Computed values

## SrIn₂S₂Se₂ [Cccm, no. 66]
SG4 results
directionally averaged hole effective mass (harmonic mean): 0.777 mₑ

## Pb2CdO2I2 [C2/m]
r²SCAN+rVV10 results
directionally averaged hole effective mass (harmonic mean): 1.074 mₑ

## HfTiS₄ [C2/c, no. 15]
r²SCAN results
directionally averaged hole effective mass (harmonic mean): 0.657 mₑ

## KRbLiVTe4 [I-4]
DFT-LDA results
directionally averaged hole effective mass (harmonic mean): 1.006 mₑ